Simulation summary

compound & case & theory & result \\
\hline
Ge-doped tetragonal ZrO$_2$ (P42/nmc) with 6.25% of the cation sites substituted & clamped to the polar phase's (111) plane at -1% biaxial strain, in its own lowest orientation, one quasi-random Zr30Ge2O64 cell & r2SCAN+rVV10 & Born effective charge Z* of Ge (average) 3.94 e; Born effective charge Z* of Zr (average) 5.41 e; Born effective charge Z* of O (average) -2.66 e \\
polar orthorhombic (Pca21) Hf$_{0.5}$Zr$_{0.5}$O$_2$ with Ge on 6.25% of the cation sites & (001) film at -3% biaxial strain, one quasi-random Hf15Zr15Ge2O64 cell & r2SCAN+rVV10 & Born effective charge Z* of Ge (average) 4.17 e; Born effective charge Z* of Hf (average) 5.24 e; Born effective charge Z* of Zr (average) 5.34 e; Born effective charge Z* of O (average) -2.61 e \\